Simulation summary

rev-vdW-DF2 gives the reaction Rh(CH2CHCHCH2)(Cp)* + H* → Rh(CH2CHCHCH2)* + CpH* on Rh(100) (remark: this method missed its lab check; an adsorbate's ring lies on the surface, and has nearly left its metal; the saddle is only one stage's, and another may be higher; DFT didn't follow the whole path) an activation barrier with respect to the separately adsorbed reactants of 0.94 eV.

r²SCAN+rVV10//rev-vdW-DF2 gives the reaction MoO2(acac)2* + O* → MoO2(CH3C(O)CHC(CH2)O)(acac)* + OH* on Mo(321) (acac: acetylacetonate) (remark: the same calculation in rev-vdW-DF2 missed its lab check; the barrier may be far too high, as the path may not begin at the reactant's lowest pose) an activation barrier with respect to the separately adsorbed reactants of 1.56 eV.

optB88-vdW//rev-vdW-DF2 predicts that the reaction NH3* + F* → NH2* + HF* on Al/Ru-terminated RuAl(110) (remark: the same calculation in rev-vdW-DF2 missed its lab check) has an activation barrier with respect to the separately adsorbed reactants of 1.31 eV.

rev-vdW-DF2 gives the reaction Ti(CH3)2Cp2* + H* → Ti(CH3)Cp2* + CH4* on N/Ti-terminated TiN(100) (remark: this method missed its lab check) an activation barrier with respect to the separately adsorbed reactants of 0.88 eV.

r²SCAN+rVV10//rev-vdW-DF2 gives the reaction ZrCp2Cl2* + SiI3* → ZrCp2Cl* + SiClI3* on Si-terminated ZrSi2(021) (axes c < a < b) (remark: the same calculation in rev-vdW-DF2 missed its lab check; close to its periodic image, so may depend on the cell's size; only an estimate, as no saddle converged; the top lies below the separated reactants or products) an activation barrier with respect to the separately adsorbed reactants of 0.76 eV.

RPBE//rev-vdW-DF2 gives the reaction WBr5* + Si* → WBr4* + SiBr* on Si-terminated tetragonal WSi2(112) precovered with 14.5 Si per nm² (1.24 nm² cell) (remark: it may split as it lands; the surface itself rearranges; the search may have missed a lower arrangement of the layer; only an estimate, as no saddle converged) an activation barrier with respect to the separately adsorbed reactants of 1.38 eV.

RPBE//rev-vdW-DF2 gives the surface reaction MoI₄* + SiH₃* → MoI₃* + SiH₃I* on the mixed Mo/Si-terminated (110) surface of tetragonal MoSi₂ an activation barrier with respect to the separately adsorbed reactants of 0.59 eV.

r²SCAN+rVV10//rev-vdW-DF2 predicts that the reaction Ir(EtCp)* + H* → Ir* + EtCpH* on Ir(100) (EtCpH: 1-ethylcyclopentadiene) (remark: the same calculation in rev-vdW-DF2 missed its lab check; only an estimate, as no saddle converged) has an activation barrier with respect to the separately adsorbed reactants of 3.36 eV.

RPBE//rev-vdW-DF2 predicts that the reaction Mo(NH2)Br3* + H* → Mo(NH2)Br2* + HBr* on Mo/N-terminated β-Mo2N(001) (remark: the path's real top is probably higher; only an estimate, as no saddle converged) has an activation barrier with respect to the separately adsorbed reactants of 2.34 eV.

r²SCAN+rVV10//rev-vdW-DF2 predicts that the reaction ZrBr4* + H* → ZrBr3* + HBr* on Al-terminated D023-ZrAl3(110) (remark: the same calculation in rev-vdW-DF2 missed its lab check; the path's real top is probably higher; only an estimate, as no saddle converged) has an activation barrier with respect to the separately adsorbed reactants of 2.47 eV.

RPBE//rev-vdW-DF2 gives the reaction Ta(CH3)2(NH2)Cl2* + H* → Ta(CH3)(NH2)Cl2* + CH4* on N-terminated ε-TaN(10-11) (remark: a bond is so stretched that an adsorbate may be little more than its pieces; the barrier may be far too high, as the path may not begin at the reactant's lowest pose) an activation barrier with respect to the separately adsorbed reactants of 1.28 eV.

r²SCAN+rVV10//rev-vdW-DF2 gives the CH₂CHCH* + O* → CHCHCH* + OH* step on the (111) surface of Pt (remark: the same calculation in rev-vdW-DF2 missed its lab check) an activation barrier with respect to the separately adsorbed reactants of 1.45 eV.

RPBE//rev-vdW-DF2 gives the reaction H2* + I* → HI* + H* on Si-terminated Mo5Si3(110) an activation barrier with respect to the separately adsorbed reactants of 1.48 eV.

RPBE//rev-vdW-DF2 predicts that the reaction Al(CH3CH(CH2)CH3)3Cl* + Co(tmeda)Cl* → Co(CH3CH(CH2)CH3)(tmeda)Cl* + Al(CH3CH(CH2)CH3)2Cl* on Al/Co-terminated CoAl(110) (tmeda: tetramethylethylenediamine) (remark: only an estimate, as no saddle converged) has an activation barrier with respect to the separately adsorbed reactants of 2.12 eV.

optB88-vdW//rev-vdW-DF2 gives the reaction TiF₄* + SiH₃* → TiF₃* + SiH₃F* on the Si/Ti-terminated Ti₅Si₃(0001) surface (remark: the same calculation in rev-vdW-DF2 missed its lab check; the program warned about an electronic state; only an estimate, as no saddle converged) an activation barrier with respect to the separately adsorbed reactants of 0.90 eV.

RPBE//rev-vdW-DF2 predicts that the reaction SiCH3* + H* → CH4* + Si* on Si/Ti-terminated C54-TiSi2(131) (axes a < b < c) has an activation barrier with respect to the separately adsorbed reactants of 2.12 eV.